Compound  Case  Functional  Remark  Result
the reaction COH* → CO* + H* on Al/Cu-terminated η2-CuAl(001) (axes b < c < a)  -  r2SCAN+rVV10//rev-vdW-DF2  not checked against measurements  reaction energy relative to isolated adsorbed species, without coadsorbate interactions -0.75 eV
elementary step Al(CH$_3$)$_2$Cl* + * → Al(CH$_3$)$_2$* + Cl* on NiAl(100) with Al termination  -  r2SCAN+rVV10//rev-vdW-DF2  this method puts whole depositions too far uphill  reaction energy relative to isolated adsorbed species, without coadsorbate interactions -0.22 eV
reaction Ti(N(CH3)2)3Cp(NH)* → Ti(HN(CH3)2)(N(CH3)2)2CpN* on N/Ti-terminated TiN(100)  -  RPBE//rev-vdW-DF2  this method puts whole depositions too far uphill  reaction energy relative to isolated adsorbed species, without coadsorbate interactions -0.73 eV
dissociation of adsorbed CH$_3$CH$_2$CH$_2$ into adsorbed CH$_3$CH$_2$CH and H on Ir(100)  -  r2SCAN+rVV10//rev-vdW-DF2  not checked against measurements  reaction energy relative to isolated adsorbed species, without coadsorbate interactions -0.61 eV
the reaction HfH(NH2)(Cp)* → HfH(Cp)* + NH2* on Hf/N-terminated HfN(100)  -  RPBE//rev-vdW-DF2  this method puts whole depositions too far uphill  reaction energy relative to isolated adsorbed species, without coadsorbate interactions 0.92 eV
reaction SiH$_4$* → SiH$_3$* + H* on Ni/Si-terminated NiSi(111) with 1.9 dmap (1-dimethylamino-2-propoxide) per nm² preadsorbed  1.54 nm² cell, dmap: 1-dimethylamino-2-propoxide  optB88-vdW//rev-vdW-DF2  not checked against measurements; an adsorbed state may be short-lived; the layer rearranges into a lower form than its reference; the layer has a lower arrangement that the search missed  reaction energy relative to isolated adsorbed species, without coadsorbate interactions -1.12 eV
cleavage of H from cyclo[CH$_2$CH$_2$CHCHCH$_2$CHCHCH]*, yielding cyclo[CH$_2$CHCHCH$_2$CHCHCHCH]* and H*, on the (101) facet of Al/Cu-terminated θ-CuAl$_2$  -  RPBE//rev-vdW-DF2  not checked against measurements; the surface itself rearranges  reaction energy relative to isolated adsorbed species, without coadsorbate interactions 0.64 eV
the reaction POF3* → PF2O* + F* on Pt(111)  -  r2SCAN+rVV10//rev-vdW-DF2  not checked against measurements  reaction energy relative to isolated adsorbed species, without coadsorbate interactions 0.03 eV
the reaction Co(CH2CHCH2)(CO)2* → Co(CH2CHCH2)(CO)* + CO* on Co/Si-terminated CoSi2(110)  -  optB88-vdW//rev-vdW-DF2  this method puts whole depositions too far uphill  reaction energy relative to isolated adsorbed species, without coadsorbate interactions -0.27 eV
the reaction CH2C(CH)CH2* → CH2C(C)CH2* + H* on Al-terminated Ni2Al3(10-11)  -  rev-vdW-DF2  not checked against measurements  reaction energy relative to isolated adsorbed species, without coadsorbate interactions 0.19 eV
Si(100)(2×1) with two H atoms per dimer (one on each Si)  etch step F2(g) → F (on a further Si and a further Si) + F (on the site's neighbour Si), with the surface's Si-Si parted (the first reaction of F2 near the Si-Si back bond of (*Si)2(*SiH)SiH; biaxially strained by -2%), 1.14 nm² surface cell  r2SCAN+rVV10  not checked against measurements  energy of reaction (infinitely separated reactants to product) -5.46 eV
Ge(100)(2×1) with two H atoms per dimer (one on each Ge)  etch step (*Ge)2(*GeH)Ge• + SF4(g) → (*Ge)2(*GeH)GeF + SF3(g) (the dangling bond taking F from SF4), 1.28 nm² surface cell  HSE06-D3(BJ)//r2SCAN+rVV10 with a ωB97M-V cluster correction  not checked against measurements; a structure isn't fully relaxed  energy of reaction for infinitely separated reactants and products -0.68 eV
Si0.5Ge0.5(100)-(2×1), with one F on each dimer atom  etch step (*Ge)(*Si)GeF2 + F2(g) → (*Ge)GeF3 + *SiF (F2 breaking the Ge-Si back bond; once the site has reacted with 1 F2), at the Ge that starts bonded to F at 1.72, F at 1.78, Si at 2.40 and Ge at 2.43 Å, whose 2.40 Å bond breaks, 1.22 nm² cell  rev-vdW-DF2//r2SCAN+rVV10  not checked against measurements; a ligand bridges two atoms, which the equation doesn't show; one random arrangement of the alloy; other bonds change too  energy of reaction (infinitely separated reactants to product) -5.58 eV
decomposition of surface-bound H$_2$ to 2 surface-bound hydrogen atoms on Rh(211) already carrying 5.6 Cl per nm²  surface cell area 1.07 nm²  optB88-vdW//rev-vdW-DF2  not checked against measurements  reaction energy relative to isolated adsorbed species, without coadsorbate interactions -0.45 eV
α-cristobalite SiO2(101) with 4.9 single silanols per nm²  reaction Mg-O-H* + ZrCl4 → Mg-O-ZrCl3* + HCl (next cycle's ligand exchange; following O-H* + MgCp2 → O-Mg(C5H5)* + CpH and then O-Mg(C5H5)* + H2O → O-Mg(OH)* + CpH; the grafted Mg is bonded to two O and one OH of the surface), 1.63 nm² cell  rev-vdW-DF2//r2SCAN+rVV10  not checked against measurements; the reference surface relaxed to a lower form; the starting fragment isn't quite the equation's; the surface rearranged as it relaxed  energy of reaction ΔE$_r$ (reactants and products both separated) -0.13 eV
surface dissociation step CH$_2$NC(CH$_3$)NCH* + * → CHNC(CH$_3$)NCH* + H* on Al/Ru-terminated RuAl(110)  -  rev-vdW-DF2  not checked against measurements  reaction energy relative to isolated adsorbed species, without coadsorbate interactions -0.32 eV
β-Si$_3$N$_4$(0001) (NH$_2$: 6.0 nm⁻², NH: 6.0 nm⁻²)  etch step (*N)2(*NH)Si(OCH3) + HCl(g) → (*N)2(*NH)SiCl + CH3OH(g) (HCl replacing OCH3), 1.50 nm² surface cell  rev-vdW-DF2//r2SCAN+rVV10  not checked against measurements  energy of reaction for infinitely separated reactants and products 0.05 eV; relative energy of the adsorbed product state (separated reactants = 0) -0.31 eV; desorption energy E$_{des}$ of the volatile product 0.36 eV
reaction HCOOH* → HCO* + OH* on Ru(0001) precovered with 1.3 hfac per nm²  1.59 nm² cell, hfac: hexafluoroacetylacetonate  RPBE//rev-vdW-DF2  not checked against measurements; an adsorbed state may be short-lived  reaction energy relative to isolated adsorbed species, without coadsorbate interactions -0.05 eV
the reaction NiHCl* + H* → NiCl* + H2* on Ni(111)  -  RPBE//rev-vdW-DF2  this method puts whole depositions too far uphill  reaction energy relative to isolated adsorbed species, without coadsorbate interactions 0.90 eV
the reaction H2* + I* → HI* + H* on Mo(321) precovered with 6.3 I per nm²  1.11 nm² cell  r2SCAN+rVV10//rev-vdW-DF2  not checked against measurements; an adsorbed state may be short-lived  reaction energy relative to isolated adsorbed species, without coadsorbate interactions 0.64 eV
fluorinated alpha-Al$_2$O$_3$(0001), 15.3 F/nm²  ligand transfer F* + SiCl(CH3)3 → Cl* + SiF(CH3)3, which hands Cl to a top Al atom (originally bonded to 3 O and 3 F), 1.37 nm² surface cell  rev-vdW-DF2//r2SCAN+rVV10  not checked against measurements; a surface atom is also pulled from its site  reaction energy with products still adsorbed, relative to the separated reactants 1.29 eV
F-covered monoclinic HfO$_2$($\bar{1}$11), 18.3 F atoms/nm²  ligand transfer F* + AlCl(CH3)2 → Cl* + AlF(CH3)2, which hands Cl to a top Hf atom (originally bonded to 5 F and 3 O), 1.31 nm² surface cell  RPBE//r2SCAN+rVV10  not checked against measurements; the ligand ends on another atom; the starting site has a lower form; the surface is metastable, as it has a lower form  reaction energy from the deepest bound state found to the separated products 0.38 eV
InAs (110) surface, no adsorbates  etch step *InBr + Br2(g) → *InBr-Br + Br (on 1 As), where Br is shared with In (Br2 splitting its Br-Br bond; once the site has reacted with 1 Br2), 1.57 nm² surface cell  RPBE//r2SCAN+rVV10  not checked against measurements; other bonds change too; the product isn't quite the equation's  product energy with respect to the separated reactants -1.42 eV
SiOCN glass (H atomic fraction 11%, model stoichiometry Si$_{40}$O$_{40}$N$_{18}$C$_{10}$H$_{14}$)  reaction Si-N + CH3OH → Si-OCH3 + H-N of one molecule with one Si-N bond, for cleavage of one typical 1.78 Å bond between the Si under attack (bound to 1 O, 2 N, 1 C) and the departing N (bound to 3 Si, at 109° and 126° to that bond)  r2SCAN on r2SCAN+rVV10 geometries  the same calculation in r2SCAN+rVV10 missed its lab check on reaction energies; the glass is a bond-switching model; the attacked bond doesn't fully break  reaction energy relative to the gas-phase molecule and the pristine glass (negative = exothermic) 1.94 eV
reaction Ti(cyclo[CCHCHCHCH])(N(CH3)2)3* → Ti(N(CH3)2)3* + cyclo[CCHCHCHCH]* on Si/Ti-terminated C54-TiSi2(131) (axes a < b < c)  -  rev-vdW-DF2  this method puts whole depositions too far uphill; an adsorbate's ring lies on the surface, and has nearly left its metal  reaction energy relative to isolated adsorbed species, without coadsorbate interactions -1.97 eV
the reaction Mo((CH3)3CN)2(N(CH3)2)2* → Mo((CH3)3CN)(N(CH3)2)2* + (CH3)3CN* on Si-terminated Mo3Si(110)  -  RPBE//rev-vdW-DF2  this method puts whole depositions too far uphill  reaction energy relative to isolated adsorbed species, without coadsorbate interactions -1.24 eV
adsorbate-free Ta(110)  reaction Et* + H* → C2H6 (ligand's removal by adsorbed hydrogen; following C2H6 → Et* + H*), 1.23 nm² surface cell  RPBE//r2SCAN+rVV10  not checked against measurements  reaction energy with products at infinite separation 0.53 eV; ΔE(ads. products), pre-desorption reaction energy 0.72 eV; energy of desorption of the gaseous product -0.19 eV
the reaction SiH3Cl* → SiH3* + Cl* on Si-terminated PtSi(011) (axes b < a < c) precovered with 3.8 CH3 per nm²  1.58 nm² cell  RPBE//rev-vdW-DF2  not checked against measurements  reaction energy relative to isolated adsorbed species, without coadsorbate interactions -1.32 eV
bare InP(110) surface  reaction Bi (adatom) + P (top layer) → Bi (top layer) + P (adatom) (an adatom's exchange into the top layer), 1.47 nm² surface cell  r2SCAN+rVV10  not checked against measurements  energy of the products relative to the reactants 0.82 eV; reaction energy to the product, at the best site found 0.61 eV
amorphous GeS$_2$ network  reaction S-S + HCl → S-Cl + H-S of one molecule with one S-S bond, one 2.06 Å bond taken as representative, with the attacked S bonded to 1 S and 1 Ge and the leaving S bonded to 1 S and 1 Ge at an angle of 94° to the bond  rev-vdW-DF2 on r2SCAN+rVV10 geometries  the same calculation in r2SCAN+rVV10 missed its lab check on reaction energies; a learned potential made the glass  reaction energy relative to the gas-phase molecule and the pristine glass (negative = exothermic) 0.24 eV